Computed values

| Compound | Method | Remark | Electronic energy change of the reaction, ΔE [eV] | Reaction free energy at 200 °C with each gas at 1 bar [eV] | Reaction free energy at 300 °C with each gas at 1 bar [eV] | Reaction free energy at 400 °C with each gas at 1 bar [eV] |
|---|---|---|---|---|---|---|
| reaction Mo((CH3)3CN)2(N(CH3)2)2(g) + 8 SiHCl3(g) → MoSi2(s) + 6 SiCl4(g) + 2 CH3C(CH2)CH3(g) + 2 CH3NCH2(g) + 6 H2(g) + N2(g) | r2SCAN+rVV10//rev-vdW-DF2 | this method missed its lab check, putting depositions too far uphill | 2.89 | -2.63 | -3.59 | -4.56 |
| reaction IrCp(CO)2(g) + 1/4 CH3OH(g) → Ir(s) + CpH(g) + 9/4 CO(g) | rev-vdW-DF2 | this method missed its lab check, putting depositions too far uphill | 1.56 | 0.03 | -0.26 | -0.54 |